First-principles data

Task: estimate the r²SCAN+rVV10 result for a BiAsSe$_{3}$(0001) slab (R3m) (terminated by Se over Bi, from the bulk band edges).
Answer: ionization energy 5.62 eV

Q: What does r²SCAN with HSE06 band edges give for a C atom occupying a B lattice site in MgCaB$_{14}$ (Imma) (Wyckoff position 8h (0, 0.14, 0.38), at the chemical potential limit most favourable to the defect)?
A: The formation energy with Fermi level at valence band top (charge +1) is 0.44 eV and the formation energy with Fermi level at valence band top (charge 0) is 2.18 eV.

Q: What does r²SCAN with HSE06 band edges give for Sr on Bi's site in Sr4Bi2O9 (P21/c) (site 2b at 0.5 0 0, in equilibrium with the phases into which the crystal would decompose) (remark: further charges may be stable)?
A: The formation energy with Fermi level in mid gap is 3.37 eV.

Task: estimate the r²SCAN with HSE06 band edges result for a F atom occupying a S lattice site in AlZn$_{2}$AgS$_{4}$ (I-42m) (in the growth limit that most favours this defect) (remark: further charges may be stable).
Answer: formation energy with Fermi level in mid gap 1.83 eV

Q: What does r²SCAN with HSE06 band edges give for a Hf atom occupying a Sr lattice site in cubic perovskite strontium titanate (in the growth limit that most favours this defect) (remark: further charges may be stable; The perfect crystal gains by a distortion that a defect or a carrier set off in another calculation, so it is probably unstable at 0 K, and these numbers are for the undistorted form)?
A: The formation energy with Fermi level at valence band top (charge +2) is -5.30 eV, the formation energy with Fermi level at valence band top (charge +1) is -1.97 eV and the formation energy with Fermi level at valence band top (charge 0) is 1.36 eV.

Task: estimate the DFT (r2SCAN) result for an As atom occupying a Te lattice site next to an As atom occupying a Te lattice site in sphalerite-type cadmium telluride (remark: a lower state of As_Te–As_Te(-1) may be missing).
Answer: transition level above valence band (-1/-2) 0.43 eV

Q: What does DFT (r2SCAN) give for a Fe$_{7}$Ca$_{2}$O$_{11}$(110) slab (C2/m) (terminated by Ca over FeO, from the bulk band edges)?
A: The electron affinity is 2.86 eV.

Q: What does r²SCAN+U give for AgNiF5 (C2/c)?
A: The net moment is 0.00 μB/atom.

Q: What does DFT (r2SCAN) give for a Ni$_{9}$Mg$_{2}$Ce(01-12) slab (R-3m) (terminated by 3 Ni over Mg)?
A: The tensile surface stress averaged over directions is 1.2 N/m.

Q: What does DFT (r2SCAN) give for the (103) surface of CeCo2Ge2 (I4/mmm) (ending in Co over Ge)?
A: The moment within spheres of topmost atoms (Co) is 0.54 μB and the moment within spheres of topmost atoms (Ce) is 0.92 μB.

Task: estimate the hybrid DFT (HSE06) result for a C atom occupying a S lattice site next to a Ti atom occupying a Mo lattice site in 2H-molybdenum disulfide.
Answer: binding energy (positive if they attract) (C_S(0) + Ti_Mo(0) → C_S–Ti_Mo(0)) 0.21 eV, binding energy (positive if they attract) (C_S(0) + Ti_Mo(-1) → C_S–Ti_Mo(-1)) 0.11 eV and binding energy (positive if they attract) (C_S(0) + Ti_Mo(-2) → C_S–Ti_Mo(-2)) -0.09 eV

Task: estimate the hybrid DFT (HSE06) result for an AlHg$_{2}$CuTe$_{4}$(100) slab (Pmn2$_{1}$) (terminated by CuAlTe$_{2}$ over Hg$_{2}$Te$_{2}$, from the bulk band edges).
Answer: ionization energy 5.17 eV